Calculated properties

At the DFT (PBE) level, a two-dimensional structure of MoSSe (remark: doubtful) shows an electron affinity of 4.45 eV.

At the DFT (PBE) level, a two-dimensional structure of HfS2Se2Zr (strained +1% along both in-plane axes) (remark: doubtful) shows an electron affinity of 5.11 eV.

According to DFT (PBE), a two-dimensional structure of MoS4W has an electron affinity of 4.10 eV.

According to DFT (PBEsol), a two-dimensional structure of S3SeSn2 (remark: doubtful) has an electron affinity of 5.19 eV.

According to optB86b-vdW, a two-dimensional structure of In4S2SeTe (uniaxially strained in-plane by +2%, normal to a shortest lattice vector) (remark: doubtful) has an electron affinity of 4.76 eV.

According to HSE06@PBE, a two-dimensional structure of Cl4HgZn (ε_yy = +3%, other strain components zero, y in-plane and ⊥ shortest lattice vector) has an electron affinity of 4.73 eV.

At the DFT (r2SCAN) level, a sheet of SnPtSe4 shows an electron affinity of 4.75 eV.

At the RPBE level, a sheet of CoCl2 shows an electron affinity of 5.70 eV.

According to DFT (PBE), a two-dimensional structure of GaTe (strained -1% along both in-plane axes) has an electron affinity of 3.71 eV.

According to DFT (PBE), a two-dimensional structure of S2SeTeZr2 (strained +1.5% along both in-plane axes) has an electron affinity of 4.94 eV.

According to DFT (PBE), a two-dimensional structure of CaI2 has an electron affinity of 2.62 eV.

According to DFT (LDA), a two-dimensional structure of GeSb2Te4 (remark: doubtful) has an electron affinity of 4.34 eV.